Within r2SCAN+U, Fe1 Na2 O6 Te1 (R3) is found to have a closest Te–O contact distance of 1.92 Å, a closest Fe–O contact distance of 1.94 Å and a closest Na–O contact distance of 2.28 Å. Ag1 Al3 Ba2 In4 (P-4m2) was studied in r²SCAN, where its closest In–Al contact distance equals 2.77 Å, its closest Ag–In contact distance equals 2.82 Å and its closest Ba–Al contact distance equals 3.63 Å. B1 H5 N1 O9 P2 V1 (P2_1/c) was studied in r2SCAN+U, where its closest H–O contact distance equals 0.97 Å, its closest N–H contact distance equals 1.02 Å, its closest B–O contact distance equals 1.46 Å, its closest P–O contact distance equals 1.51 Å and its closest V–O contact distance equals 1.95 Å. Cr1 Fe1 O3 (R-3) was studied in r2SCAN+U, where its closest Fe–O contact distance equals 1.95 Å and its closest Cr–O contact distance equals 1.97 Å. Ba1 Cu1 F8 Zn2 (P-1) was studied in r²SCAN, where its closest Cu–F contact distance equals 1.90 Å, its closest Zn–F contact distance equals 1.91 Å and its closest Ba–F contact distance equals 2.63 Å. Cu2Sn3 (P63/mmc) was studied in r²SCAN, where its nearest-neighbour Cu–Cu distance equals 2.52 Å and its closest Cu–Sn contact distance equals 2.70 Å. Within r2SCAN+U+rVV10, Ag2 Cl6 Mo1 Tl1 (R-3) is found to have a closest Mo–Cl contact distance of 2.48 Å, a closest Ag–Cl contact distance of 2.74 Å and a closest Tl–Cl contact distance of 3.18 Å. Ca4 Rh1 Sn8 (Pmm2) was studied in r²SCAN, where its closest Rh–Sn contact distance equals 2.55 Å, its nearest-neighbour Sn–Sn distance equals 2.92 Å and its closest Ca–Sn contact distance equals 3.21 Å. Ga6 Sc1 Y1 (P4/mmm) was studied in r²SCAN, where its nearest-neighbour Ga–Ga distance equals 2.88 Å, its closest Sc–Ga contact distance equals 2.88 Å and its closest Y–Ga contact distance equals 2.95 Å. Within r2SCAN+rVV10, K2TbDyTe4 (P2/m) is found to have a closest Dy–Te contact distance of 3.09 Å, a closest Tb–Te contact distance of 3.10 Å and a closest K–Te contact distance of 3.47 Å. Bi2 Pb3 Te6 (R-3m) was studied in r2SCAN+rVV10, where its closest Bi–Te contact distance equals 3.07 Å and its closest Pb–Te contact distance equals 3.22 Å. Ca2 Sn1 Sr1 (Cmcm) was studied in r²SCAN, where its closest Ca–Sn contact distance equals 3.26 Å and its closest Sr–Sn contact distance equals 3.61 Å. TiFeRh4Zn2 (P4/mmm) was studied in r²SCAN, where its closest Fe–Rh contact distance equals 2.59 Å, its closest Rh–Zn contact distance equals 2.59 Å and its closest Ti–Rh contact distance equals 2.61 Å. ThPtAs (P3m1) was studied in r²SCAN, where its closest Pt–As contact distance equals 2.52 Å and its closest Th–Pt contact distance equals 3.07 Å. Within r2SCAN+rVV10, As2 Cd1 Sn1 (P-4m2) is found to have a closest Cd–As contact distance of 2.62 Å and a closest Sn–As contact distance of 2.63 Å. Within r²SCAN, Bi1 Ce1 Na2 S4 (P2/m) is found to have a closest Bi–S contact distance of 2.83 Å, a closest Ce–S contact distance of 2.86 Å and a closest Na–S contact distance of 2.94 Å. Within r2SCAN+U, CsFeOsO6 (P312) is found to have a closest Os–O contact distance of 1.85 Å, a closest Fe–O contact distance of 2.01 Å and a closest Cs–O contact distance of 3.06 Å. O4 Rb4 Th1 (C2/m) was studied in r²SCAN, where its closest Th–O contact distance equals 2.29 Å and its closest Rb–O contact distance equals 2.67 Å. As2 Bi2 Rh3 (P2_1/c) was studied in r²SCAN, where its closest Rh–As contact distance equals 2.42 Å and its closest Rh–Bi contact distance equals 2.71 Å. Within r²SCAN, CaGaAl (C2/m) is found to have a closest Ga–Al contact distance of 2.64 Å and a closest Ca–Ga contact distance of 3.09 Å. Ga2 Y2 Zn1 (P4/mbm) was studied in r²SCAN, where its nearest-neighbour Ga–Ga distance equals 2.60 Å, its closest Zn–Ga contact distance equals 2.70 Å and its closest Y–Ga contact distance equals 2.95 Å. Within r²SCAN, VNi14Pt (P4/mmm) is found to have a nearest-neighbour Ni–Ni distance of 2.45 Å, a closest Ni–Pt contact distance of 2.50 Å and a closest V–Ni contact distance of 2.50 Å. Within r2SCAN+rVV10, Al1 Ba4 P4 (P4_2/nmc) is found to have a closest Al–P contact distance of 2.41 Å and a closest Ba–Al contact distance of 3.27 Å. Br7 Tl3 Zr1 (Cm) was studied in r2SCAN+rVV10, where its closest Zr–Br contact distance equals 2.62 Å and its closest Tl–Br contact distance equals 2.95 Å. Within r2SCAN+rVV10, Bi1 Ca2 Cs2 Sb1 (P4mm) is found to have a closest Ca–Sb contact distance of 3.17 Å, a closest Ca–Bi contact distance of 3.21 Å, a closest Cs–Bi contact distance of 3.91 Å and a closest Cs–Sb contact distance of 3.93 Å. I4 In2 Na1 Tl1 (P2/m) was studied in r2SCAN+rVV10, where its closest Na–I contact distance equals 3.28 Å, its closest In–I contact distance equals 3.39 Å and its closest Tl–I contact distance equals 3.42 Å. In1 Rh3 Y2 (P-3m1) was studied in r²SCAN, where its closest Y–Rh contact distance equals 2.79 Å and its closest Rh–In contact distance equals 2.81 Å. Within r²SCAN, As1 Fe1 Zr1 (Pnma) is found to have a closest Fe–As contact distance of 2.49 Å and a closest Zr–As contact distance of 2.73 Å. MgZr4Rh5 (P4/mmm) was studied in r²SCAN, where its closest Zr–Rh contact distance equals 2.75 Å and its closest Mg–Rh contact distance equals 2.82 Å. Ti4ZnC2As (P-6m2) was studied in r²SCAN, where its closest Ti–C contact distance equals 2.12 Å, its closest Ti–As contact distance equals 2.63 Å and its closest Ti–Zn contact distance equals 2.86 Å. Within r²SCAN, Mg8PtSi2 (C2/m) is found to have a closest Mg–Pt contact distance of 2.69 Å and a closest Mg–Si contact distance of 2.71 Å. Ag1 La1 Mg4 (Pmma) was studied in r²SCAN, where its closest Mg–Ag contact distance equals 2.68 Å and its closest La–Ag contact distance equals 3.17 Å.